Simulation summary

* rocksalt vanadium(IV) carbide, Ti dopant on a vanadium site, on 1 of 16 sublattice sites: optB88-vdW (remark: doubtful: it includes the strain energy of another functional's geometry) energy of substitution -0.90 eV
* V6FeNi (No. 200), Ga dopant on a Fe site, on 1 of 4 sublattice sites: DFT (PBE) energy of substitution 0.17 eV